clean (0001) surface of cobalt, reaction C2H3O2* → C2H3O* + O* at a full inhibitor layer of acetic acid (bound by AcOH → C2H3O2* + ½ H2; 6.8 per nm²), 1.47 nm² surface unit cell by r²SCAN+rVV10 (remark: this method missed its lab check on layers' densities and losses; other bonds change too; the products may lie far above their lowest places) => reaction energy to the adsorbed products 1.10 eV
P adlayer on the Al-terminated θ-CuAl2(001) surface, 1.46 nm² surface supercell by r²SCAN+rVV10//rev-vdW-DF2 (remark: not checked against measurements; lies above a mixture of thinner and denser layers in rev-vdW-DF2) => average formation energy per adsorbate at a coverage of 2.7 nm⁻², relative to gas-phase PH3 and H2 -1.50 eV
gas-phase dissociative ionization e⁻ + WO2Me2 → WO2Me + CH3⁺ + 2 e⁻ by B2GP-PLYP-D3(BJ)//ωB97X-D3(BJ) (remark: not checked against measurements) => thermodynamic energy threshold E_thr at 0 K 13.34 eV
the reaction BH2F* → BH2* + F* on Mo(321) by harmonic transition-state theory on RPBE//rev-vdW-DF2 => decadic logarithm of the forward rate coefficient in s⁻¹ at 200 °C 9.4, decadic logarithm of the forward rate coefficient in s⁻¹ at 300 °C 10.0, decadic logarithm of the forward rate coefficient in s⁻¹ at 400 °C 10.4, log10(k_rev/s⁻¹) at 300 °C, per site at unit coverages -1.4, log10 γ at 300 °C, γ = reaction probability per gas-surface collision 0.0
hydroxylated rutile SnO2(110), with 4.7 terminal OH and 4.7 bridging OH per nm², after replacing 0.8 OH per nm² by Cl, surface unit cell of 1.29 nm² by rev-vdW-DF2//r²SCAN+rVV10 (remark: sensitive to the slab's thickness) => E_vac(modified) − E_vac(unmodified), each relative to the potential deep in the slab 0.18 eV
HfNiP (hafnium nickel phosphide) (Pnma, orthorhombic), r2SCAN-relaxed structure, b < a < c by r²SCAN + Boltzmann transport with a constant mean free path (remark: this method missed its lab check; a component's sign depends on the scattering that is assumed; the bands' parts of the mean Hall coefficient nearly cancel, so unequal scattering could change even its sign) => ordinary Hall coefficient for B ∥ a and ω_cτ ≪ 1 at 295 K (R_H < 0 for electrons) 1.88 ×10⁻¹⁰ m³/C, ordinary low-field Hall coefficient R_H for B ∥ b at 295 K (negative for electrons) 0.489 ×10⁻¹⁰ m³/C, normal Hall coefficient at 295 K in a weak magnetic field parallel to c (negative for n-type conduction) 2.98 ×10⁻¹⁰ m³/C, orientationally averaged weak-field ordinary Hall coefficient at 295 K 1.78 ×10⁻¹⁰ m³/C
AlN (aluminum nitride), substitutional Ta on the Al site, uncharged, 2 unpaired electrons per defect, mean over crystal directions by PBEsol (partly with r²SCAN force constants) + T-matrix and Boltzmann transport (remark: the same calculation in r2SCAN missed its lab check; leaves out scattering by the defect's spin or reorientation) => lattice thermal conductivity (LTC) with 1 × 10^17 defects/cm^3 at T = 300 K 309 W/m·K, phonon thermal conductivity at 300 K and a defect density of 1 × 10¹⁸ cm⁻³ 287 W/m·K, lattice thermal conductivity at 300 K for a defect concentration of 1 × 10¹⁹ cm⁻³ 215 W/m·K, phononic thermal conductivity at 300 K with 1 × 10²⁰ defects per cubic centimeter 94.7 W/m·K, k_L (300 K, defect conc. 1e21 cm⁻³) 24.6 W/m·K
a-Si:H with 10 at.% H (H12Si108 model), reaction Si-Si + H2 → Si-H + H-Si of one molecule with one Si-Si bond, one typical bond, r = 2.36 Å, CN = 4 for the attacked Si and 4 for the leaving Si, all neighbors Si, leaving-atom angles to the bond 88°/102°/111° by PBE0-D3(BJ) on r²SCAN+rVV10 geometries (remark: the same calculation in r2SCAN+rVV10 missed its lab check on reaction energies; a learned potential made the glass; other bonds change too; some cells of the glass have a lower form) => ΔE_rxn (vs. free molecule + empty glass, negative = favourable) 0.92 eV
Ni(cyclo[CCHCHCHCH]) adsorbed on Al/Ni-terminated NiAl(110) by rev-vdW-DF2 => net atoms-in-molecules (AIM) charge of the adsorbate -1.29 e, work function change upon adsorption at one adsorbate per 0.94 nm² -0.46 eV, largest harmonic frequency of the adsorbed species 3142 1/cm
low-density amorphous InGaZnO4 (5.53 g/cm³), O atom (neighbours Zn at 1.96 Å (which has 4 O), In at 2.08 Å (4 O), In at 2.13 Å (5 O), In at 2.46 Å (5 O); 2.51 Å from the defect) at an O vacancy (charge +2; the missing O was bonded to 1 In, 1 Ga and 1 Zn; nearest metals Ga at 2.0 Å, Zn at 2.1 Å, In at 2.3 Å, Ga at 2.6 Å and Ga at 3.3 Å) by LAK ΔSCF on r²SCAN geometries (remark: not checked against measurements; a learned potential made the glass; includes a lasting rearrangement of the glass; without the cell's charged background, about 0.2 eV higher per unit of positive charge) => O 1s core-level binding energy shift relative to the O average in the defect-free film 0.57 eV
amorphous In-Ga-Zn oxide (In:Ga:Zn = 1:4:1), O atom (bonded to 2 Ga and 1 Zn; 3.96 Å from the defect) at an O vacancy (charge +2; the missing O was bonded to 1 In and 2 Ga; nearest metals In at 2.2 Å, Ga at 2.7 Å, Ga at 2.8 Å, In at 3.3 Å and Ga at 3.5 Å) by r²SCAN (remark: such values missed their lab check; a learned potential made the glass; the sign means little, as η is near 1) => C_Q(¹⁷O) -4.17 MHz, η (EFG) 0.91
SrHg2In2 intermetallic (I4/mmm, tetragonal), r²SCAN geometry by r²SCAN + SOC => mean Fermi velocity v_F 9.12 ×10⁵ m/s